First-principles data

Task: estimate the rev-vdW-DF2 result for NH3 adsorbed on Rh(111) with a precoverage of 3.0 CH2CHCH2 nm⁻² (lateral cell area: 1.01 nm²).
Answer: d_min(N–Rh), adsorbate N to surface Rh 2.14 angstrom and N–H bond length in the adsorbate 1.02 angstrom